Simulation summary

[r2SCAN+rVV10] SiAsTe3 [R-3], neutral arsenic monovacancy, As-rich chemical potentials: unrelaxed formation energy E_f = 1.39 eV
[DFT (r2SCAN)] Sc3Ni2Si3 (scandium nickel silicide) [Cmcm], neutral silicon monovacancy, 8f position, fractional coordinates 0, 0.12, 0.04, silicon-rich environment: unrelaxed formation energy E_f = 3.08 eV, total magnetic moment change ΔM = 0.0 Bohr magnetons
[r2SCAN+rVV10] ZnIn2SnAs4 (zinc indium tin arsenide) [I-42m], neutral arsenic monovacancy, As-rich chemical potentials: unrelaxed formation energy E_f = 2.71 eV
[r2SCAN+rVV10] Sb4Se3S3 [Pmc21], neutral antimony monovacancy, Wyck. 2b, frac. coords. 0.5 0.42 0.94, Sb-rich environment: unrelaxed formation energy E_f = 3.85 eV, total magnetic moment change ΔM = 1 Bohr magnetons